| formula | system | method | remark | result |
|---|---|---|---|---|
| OH-terminated amorphous HfO2 (6.7 OH nm⁻²) | ZrCl4 adsorbed on a full inhibitor layer of aniline (bound by aniline + OH* → C6H6N* + H2O; 4.2 per nm²), 1.19 nm² periodic slab model | transition-state theory on rev-vdW-DF2//r2SCAN+rVV10 | not checked against measurements; one patch of a glass that a learned potential made; with estimated vibrations | log10 of the rate coefficient for molecular desorption in s⁻¹ at 150 °C 12.8 |
| Si(100)-(2×1), with one H on each dimer atom, carrying the product of Si-H* + Ru(tmm)(CO)3 → Si-Ru(CO)3(tmm·H)* | H2 adsorbed, 1.18 nm² periodic slab model | transition-state theory on rev-vdW-DF2//r2SCAN+rVV10 | not checked against measurements; the precursor's own reaction is doubtful | log10 of the rate coefficient for molecular desorption in s⁻¹ at 150 °C 12.4; log10 of the rate coefficient for molecular desorption in s⁻¹ at 250 °C 12.3; log10 of the rate coefficient for molecular desorption in s⁻¹ at 350 °C 12.2; log10 of the rate coefficient for molecular desorption in s⁻¹ at 450 °C 12.1 |
| Mo(110), with half a layer of O in threefold hollows (2×1) | tetrakis(dimethylamido)hafnium adsorbed on a full inhibitor layer of butanethiol (bound by BuSH → C4H9S* + ½ H2; 5.0 per nm²), 1.82 nm² cell | transition-state theory on r2SCAN+rVV10 | not checked against measurements; with estimated vibrations | log10 of the rate coefficient for molecular desorption in s⁻¹ at 150 °C 11.9 |
| clean TiN (100) facet | dicobalt hexacarbonyl tert-butylacetylene adsorbed on a full inhibitor layer of aniline (bound by aniline → C6H6N* + ½ H2; 4.5 per nm²), 1.78 nm² periodic slab model | transition-state theory on optB88-vdW//r2SCAN+rVV10 | not checked against measurements; with estimated vibrations | log10 of the rate coefficient for molecular desorption in s⁻¹ at 150 °C 10.5; log10 of the rate coefficient for molecular desorption in s⁻¹ at 250 °C 12.2 |
| Cu2O(100) with 5.6 bridging OH per nm² (a model of copper's native oxide), carrying the product of O-H* + Mo(NtBu)2(NMe2)2 → O-Mo(NtBu)2(NMe2)* + HNMe2 | H2 adsorbed, 1.43 nm² periodic slab model | transition-state theory on optB88-vdW//r2SCAN+rVV10 | not checked against measurements | log10 of the rate coefficient for molecular desorption in s⁻¹ at 150 °C 12.8; log10 of the rate coefficient for molecular desorption in s⁻¹ at 250 °C 12.9; log10 of the rate coefficient for molecular desorption in s⁻¹ at 350 °C 12.9; log10 of the rate coefficient for molecular desorption in s⁻¹ at 450 °C 12.9 |
| (101) surface of α-cristobalite SiO2 at a coverage of 4.9 OCH3 nm⁻² | Mo(CO)6 adsorbed, 1.63 nm² periodic slab model | transition-state theory on r2SCAN+rVV10 | not checked against measurements; a lower, reacted state exists | log10 of the rate coefficient for molecular desorption in s⁻¹ at 150 °C 12.1 |
| bare Co(0001) | HfCl4 adsorbed on a full inhibitor layer of butylphosphonic acid (bound by BuPO3H2 → PC4H10O3* + ½ H2; 5.4 per nm²), less one molecule per cell,, 1.47 nm² cell | transition-state theory on r2SCAN+rVV10 | not checked against measurements; with estimated vibrations | log10 of the rate coefficient for molecular desorption in s⁻¹ at 150 °C 12.5 |
| native oxide of molybdenum, modeled as amorphous MoO3 with 4.1 OH per nm² | tricarbonyl(trimethylenemethane)ruthenium adsorbed on a full inhibitor layer of ethanol (bound by EtOH + OH* → C2H5O* + H2O; 3.4 per nm²), 1.46 nm² periodic slab model | transition-state theory on rev-vdW-DF2//r2SCAN+rVV10 | not checked against measurements; one patch of a glass that a learned potential made; with estimated vibrations | log10 of the rate coefficient for molecular desorption in s⁻¹ at 150 °C 12.1 |
| bare Cu(111) | (1,3-cyclohexadiene)(methylcyclopentadienyl)iridium adsorbed on a full inhibitor layer of aniline (bound by aniline → C6H6N* + ½ H2; 5.4 per nm²), less one molecule per cell,, 1.48 nm² cell | transition-state theory on optB88-vdW//r2SCAN+rVV10 | not checked against measurements; with estimated vibrations | log10 of the rate coefficient for molecular desorption in s⁻¹ at 150 °C 10.2; log10 of the rate coefficient for molecular desorption in s⁻¹ at 250 °C 11.7; log10 of the rate coefficient for molecular desorption in s⁻¹ at 350 °C 12.8 |
| bare NiSi(010), in the setting Pnma, whose b is the shortest axis | bis(ethylcyclopentadienyl)ruthenium adsorbed on a full inhibitor layer of butanethiol (bound by BuSH → C4H9S* + H*; 4.4 per nm²), less one molecule per cell,, 1.13 nm² cell | transition-state theory on r2SCAN+rVV10 | not checked against measurements; a better pose may have been missed; the reference layer relaxed to a lower form; the slab has a lower form; with estimated vibrations | log10 of the rate coefficient for molecular desorption in s⁻¹ at 150 °C 12.0 |
| bare W(110) | pentakis(dimethylamido)tantalum adsorbed on a full inhibitor layer of butanethiol (bound by BuSH → C4H9S* + ½ H2; 6.1 per nm²), less one molecule per cell,, 1.48 nm² cell | transition-state theory on optB88-vdW//r2SCAN+rVV10 | not checked against measurements; the reference layer relaxed to a lower form; with estimated vibrations | log10 of the rate coefficient for molecular desorption in s⁻¹ at 150 °C 10.2; log10 of the rate coefficient for molecular desorption in s⁻¹ at 250 °C 12.1 |
| hydroxylated hexagonal La2O3(0001), with 10.0 OH per nm² | tetrakis(dimethylamido)hafnium adsorbed on a full inhibitor layer of butanethiol (bound by BuSH + OH* → C4H9S* + H2O; 5.8 per nm²), less one molecule per cell,, 1.20 nm² cell | transition-state theory on r2SCAN+rVV10 | not checked against measurements; the slab has a lower form; the surface has many forms, and lower ones may exist; with estimated vibrations | log10 of the rate coefficient for molecular desorption in s⁻¹ at 150 °C 11.6 |